Calculated properties

1. InScN2 (P3m1): MACE-MPA-0 (machine-learned potential) ΔH_f -0.84 eV per atom
2. Ca3VCAs2 (P-6m2): PBEsol ΔH_f -0.31 eV per atom
3. Y2Sc2InN5 (R3m): PET-OMat-S (machine-learned potential) ΔH_f -1.41 eV per atom
4. In8N5P3 (P3m1): PBE ΔH_f 0.11 eV per atom
5. InGaO3 (I4/mcm): SevenNet-0 (machine-learned potential) ΔH_f -1.49 eV per atom
6. YSc2N3 (P-3m1): PET-OMAD-S (machine-learned potential) ΔH_f -1.98 eV per atom
7. ZrGeN2 (R-3m): PBE ΔH_f -0.55 eV per atom
8. BiRuAl2O6 (R3): r2SCAN (remark: doubtful: it includes the strain energy of another functional's geometry) ΔH_f -2.09 eV per atom